DFT results

r²SCAN+rVV10 gives rock salt-type GaN:Ca,Sn (25% Ca, 25% Sn, relative to all cations) (zero external stress, random alloy modelled by one Ga$_{24}$Ca$_{12}$Sn$_{12}$N$_{48}$ SQS) an ECN of Ga of 4.3, a mean interatomic distance from Ga to its bonded neighbors of 2.048 Å, an ECN of Sn of 5.8, a mean interatomic distance from Sn to its bonded neighbors of 2.208 Å, an ECN of Ca of 5.7 and a mean interatomic distance from Ca to its bonded neighbors of 2.417 Å.